First-principles data

At the r²SCAN level, In substituting for Ga in Sc4PdAu2Ga (space group R-3m) (1 in 4) shows a DOS near EF (about ±0.4 eV) of 0.656 states/eV per atom. At the vdW-DF level, Sn substituting for Te in Te (space group P3121) (1 in 27) (remark: doubtful: it includes the strain energy of another functional's geometry) shows a ΔE_sub of 0.21 eV. According to PET-OMAD-S (machine-learned potential), a V_S^{0} center in a sheet of ordered Hf0.5Ti0.5S0.5Se1.5 (36-atom cell, from the pure elements) has an E_f of 2.10 eV. According to N12, YZr2N3 (space group P-3m1) has a DOS near EF (about ±0.4 eV) of 0.284 states/eV per atom. At the WC level, VNi7 (space group Amm2) shows a DOS near EF (about ±0.4 eV) of 1.589 states/eV per atom. According to vdW-DF-cx, a V_Zn^{0} center (next to 8 Pd and 4 Zn) in FePd6Zn5 (space group C2/m) (24-atom cell) has a DOS near EF (about ±0.4 eV) of 0.429 states/eV per atom, a degree of spin polarisation around EF of -45.92 %, a total spin moment ms of the cell of 7.127 μB and a largest on-site spin moment of 3.200 μB. At the HLE17 level, a two-dimensional structure of CoAlCl6 (space group C2) (2 layers) shows an ionization potential of 9.24 eV. According to r²SCAN+D4, the (100) anti-Ruddlesden-Popper Na4OI2 surface (11.6 Å film) has a CBM depth below vacuum of 1.87 eV.